First-principles data

Nb8W (I4/mmm), (110) surface, 13.8 Å film by r2SCAN+SOC -> work function 4.6 eV
AuCu4 (I4/mmm), (110) surface, 7.7 Å film by DFT-LDA -> work function 5.2 eV
TiCoGe (P63mc), (10-10) surface, 6.9 Å film by r²SCAN -> work function 4.7 eV
TaAu5 (P-62m), (10-10) surface, 12.8 Å film by HSE12s -> work function 5.2 eV
Y2ZrZn3 (P-3m1), (10-10) surface, 12.6 Å film by r²SCAN -> work function 3.1 eV
Y2ZnIn, (110) slab, about 10 Å thick, with Pb for the outermost In by DFT-LDA -> work function 3.2 eV
MgIrGe (P-62m), (10-10) surface, 5.7 Å film by r²SCAN -> work function 4.2 eV
GdAuSn (P63mc), (10-10) surface, 12.1 Å film by HISS -> work function 4.9 eV
Nb6MoCr (I4/mmm), (100) surface, 4.5 Å film by HSE (remark: doubtful: the cells may be in different spin or electronic states, so their differences needn't come from the stated change) -> work function 4.5 eV
InAl4PSb4 (I-4), (100) surface, 4.8 Å film by HSE -> work function 5.0 eV
Y3Co2 (P-3m1), (10-11) surface, 9.8 Å film by GGA-PBEsol -> work function 3.0 eV
SrCuO2 (Cmcm), (100) surface, 5.4 Å film by r2SCAN+D3(BJ)-ATM -> work function 3.0 eV